Computed values

amorphous In-Ga-Zn oxide (In:Ga:Zn = 5:1:3), O atom (bonded to 2 In and 1 Ga; 3.39 Å from the defect) at an O vacancy (charge +2; the missing O was bonded to 2 In and 2 Zn; nearest metals In at 2.3 Å, In at 2.5 Å, Zn at 2.5 Å, Zn at 2.7 Å and Zn at 2.8 Å) | DFT (r2SCAN) (remark: such values missed their lab check; a learned potential made the glass; includes a lasting rearrangement of the glass) | quadrupole coupling C_Q of ¹⁷O: 4.10 MHz | field-gradient asymmetry η: 0.63